[PET-OMat-S (machine-learned potential)] tetragonal Ag2MgY (P4/mmm, tetragonal): lowest optical phonon at the zone centre (negative if imaginary) = 81.74 cm⁻¹
[DFT-PBEsol] orthorhombic Ba7S2Y3 (Cmmm, orthorhombic): lowest optical phonon at the zone centre (negative if imaginary) = 31.46 cm⁻¹
[DFT-PBEsol] orthorhombic Al6AsP4Sb (C222, orthorhombic): lowest optical phonon at the zone centre (negative if imaginary) = 86.27 cm⁻¹
[hybrid DFT (HSE06)] trigonal Ge2MgRh2Y (P-3m1, trigonal): lowest optical phonon at the zone centre (negative if imaginary) = 117.0 cm⁻¹
[r2SCAN+D3(BJ)] orthorhombic C8O4Te2 (Pnnm, orthorhombic): lowest optical phonon at the zone centre (negative if imaginary) = 20.46 cm⁻¹
[DFT-PBEsol] tetragonal BaMoSe4 (I41/a, tetragonal): lowest optical phonon at the zone centre (negative if imaginary) = -29.88 cm⁻¹
[r2SCAN+D3(BJ)] C10H18Br2N4S2Sn (P-1), at 6 GPa (remark: doubtful: the cells may differ in a second way, such as a distortion that only some of them made, so their differences needn't come from the stated change): lowest optical phonon at the zone centre (negative if imaginary) = 63.86 cm⁻¹
[rVV10] monoclinic C3H3IN2O3 (P21/m, monoclinic), pressure: 4.5 GPa: lowest optical phonon at the zone centre (negative if imaginary) = 56.82 cm⁻¹